{"compound": "AgTlS", "space_group": "P-6m2", "method": "mBJ", "mean electron mass [m_e]": 0.26}
{"compound": "MgCu2SiSe4", "space_group": "I-42m", "method": "DFT-LDA", "mean electron mass [m_e]": 0.10}
{"compound": "SSe₂TeZn₄", "space_group": "R3m", "method": "DFT (PBEsol)", "mean electron mass [m_e]": 0.09}
{"compound": "BaSe₄SrTi", "space_group": "P2₁/m", "method": "r2SCAN meta-GGA", "mean electron mass [m_e]": 1.39}
{"compound": "CaO₂Zn", "space_group": "Cmcm", "method": "r2SCAN meta-GGA", "mean electron mass [m_e]": 0.37}
{"compound": "LiC2S2", "space_group": "C2/m", "method": "DFT (PBEsol)", "mean electron mass [m_e]": 0.54}
{"compound": "CsKAgSb", "space_group": "Ama2", "method": "vdW-DF3-opt2", "mean electron mass [m_e]": 0.24}
{"compound": "CaO₄Sc₂", "space_group": "Fd3̄m", "method": "BLYP", "mean electron mass [m_e]": 0.94}